{"compound": "CaNiGa4", "space_group": "Cmcm", "method": "DFT (r2SCAN)", "volume-normalized absorption cross section of a small nanosphere in water (400–700 nm) [μm²/μm³]": 14, "volume-normalized absorption cross section of a small nanosphere in water (700–1350 nm) [μm²/μm³]": 3.7}
{"compound": "Hf2TaAu", "space_group": "P4/mmm", "method": "DFT (r2SCAN)", "volume-normalized absorption cross section of a small nanosphere in water (400–700 nm) [μm²/μm³]": 18, "volume-normalized absorption cross section of a small nanosphere in water (700–1350 nm) [μm²/μm³]": 4.5}
{"compound": "ZnGa12Al6", "space_group": "R-3", "method": "DFT (r2SCAN)", "volume-normalized absorption cross section of a small nanosphere in water (400–700 nm) [μm²/μm³]": 6.8, "volume-normalized absorption cross section of a small nanosphere in water (700–1350 nm) [μm²/μm³]": 1.3}
{"compound": "TiNi6Zn", "space_group": "P4/mmm", "method": "DFT (r2SCAN)", "volume-normalized absorption cross section of a small nanosphere in water (400–700 nm) [μm²/μm³]": 10, "volume-normalized absorption cross section of a small nanosphere in water (700–1350 nm) [μm²/μm³]": 2.5}